compound, space group, system, theory, remark, result
RbZnSb, P-6m2, -, r2SCAN, -, hole conductivity effective mass (directional harmonic mean) 0.140 m_0
Ba2Cu3AgO4, C2/m, at a pressure of 4.5 GPa, r2SCANh, -, calculated VBM–CBM gap 2.71 eV
Ge2Si3, R3m, -, PBEsol, -, V/N 21.0 Å3/atom
BaHgAsH, P4/nmm, -, PBEsol, -, formation energy -0.54 eV per atom
AuInPd, F-43m, -, rSCAN, -, DOS within ~0.4 eV of E_F 0.430 states/eV per atom
BaInO6I, P312, -, PBEsol, -, V/N 16.0 Å3/atom
MgRu2Al3, P4/mmm, -, HSE06, doubtful: it includes the strain energy of another functional's geometry, formation energy -0.67 eV per atom
Ga3AlP4, I-42m, -, PBEsol, -, V/N 20.2 Å3/atom